DFT results

We ran MACE-MPA-0 (machine-learned potential) on Ti$_{2}$HfCN$_{2}$ in P3m1 and found that its E$_{form}$ is -1.5 eV/atom. We ran PET-OMat-S (machine-learned potential) on Ti3ReS4Se4 in P-6m2 (remark: doubtful: it includes the strain energy of another functional's geometry) and found that its E$_{form}$ is -0.8 eV/atom. We ran PBE on HfZr$_{2}$NbO$_{8}$ (hafnium zirconium niobium oxide) in I$\bar{4}$ and found that its E$_{form}$ is -3.2 eV/atom. When rutile TiO$_{2}$ in P4$_{2}$/mnm is calculated with SevenNet-0+D3(BJ) (machine-learned potential), the E$_{form}$ is -3.1 eV/atom. When TiO2 (P42/mnm) is measured, the formation enthalpy is -225.7 kcal/mol (rutile). We ran r²SCAN on Y$_{3}$TaO$_{7}$ (yttrium tantalum oxide) in C222$_{1}$ (remark: doubtful: it includes the strain energy of another functional's geometry) and found that its E$_{form}$ is -3.8 eV/atom. We ran LDA on Sr2Cu3O4Cl2 in I4/mmm and found that its E$_{form}$ is -1.8 eV/atom. We ran PBE on ZrSnSe4 in P-3m1 (remark: doubtful: it includes the strain energy of another functional's geometry) and found that its E$_{form}$ is -0.8 eV/atom. When Mg4As2Te in P-6m2 is calculated with revPBE+D3(BJ), the E$_{form}$ is -0.3 eV/atom. We ran PBE on Ge8SSe7 in Pm (remark: doubtful: it includes the strain energy of another functional's geometry) and found that its E$_{form}$ is -0.2 eV/atom. We ran MACE-MPA-0 (machine-learned potential) on ScSn$_{3}$Ge$_{4}$ (scandium tin germanide) in Pm$\bar{3}$m and found that its E$_{form}$ is 0.0 eV/atom. We ran PBE on Zr3N4 in I-43d and found that its E$_{form}$ is -1.6 eV/atom. When ScInGa$_{2}$S$_{6}$ (scandium indium gallium sulfide) in R3 is calculated with SevenNet-0 (machine-learned potential), the E$_{form}$ is -0.8 eV/atom. When In$_{2}$GaAs$_{3}$ (indium gallium arsenide) in Imm2 is calculated with LDA, the E$_{form}$ is -0.2 eV/atom. When Mg$_{5}$ZnSe$_{6}$ (magnesium zinc selenide) in Cmmm is calculated with MACE-MPA-0 (machine-learned potential), the E$_{form}$ is -1.1 eV/atom. When Ga$_{4}$In$_{3}$Sb$_{7}$ (gallium indium antimonide) in R3m is calculated with r²SCAN, the E$_{form}$ is -0.2 eV/atom. We ran r²SCAN on Sn$_{2}$Ge$_{2}$Se$_{2}$TeS in Pm (remark: doubtful: it includes the strain energy of another functional's geometry) and found that its E$_{form}$ is -0.2 eV/atom. When LaAg$_{2}$ intermetallic in Imma is calculated with PBEsol, the E$_{form}$ is -0.3 eV/atom. When KNaCoF$_{5}$ (potassium sodium cobalt fluoride) in C2/m is calculated with PBE+U, the E$_{form}$ is -2.7 eV/atom. We ran r²SCAN on YIn$_{4}$N$_{5}$ (yttrium indium nitride) in I4/mmm and found that its E$_{form}$ is -0.3 eV/atom. When Tl2TaNbO6 in P4/mmm is calculated with PBE (remark: doubtful: it includes the strain energy of another functional's geometry), the E$_{form}$ is -2.1 eV/atom. We ran PBEsol on hexagonal MnPtGa in P63/mmc (remark: doubtful: it includes the strain energy of another functional's geometry) and found that its E$_{form}$ is -0.4 eV/atom. We ran MACE-MPA-0 (machine-learned potential) on Li$_{2}$MnCl$_{4}$ (lithium manganese chloride) in Fmmm and found that its E$_{form}$ is -1.6 eV/atom. When Co$_{8}$GeN in P$\bar{4}$2m is calculated with LDA (remark: doubtful: it includes the strain energy of another functional's geometry), the E$_{form}$ is 0.3 eV/atom. When TiVO$_{4}$ (titanium vanadium oxide) in I$\bar{4}$m2 is calculated with r²SCAN (remark: doubtful: it includes the strain energy of another functional's geometry), the E$_{form}$ is -3.0 eV/atom.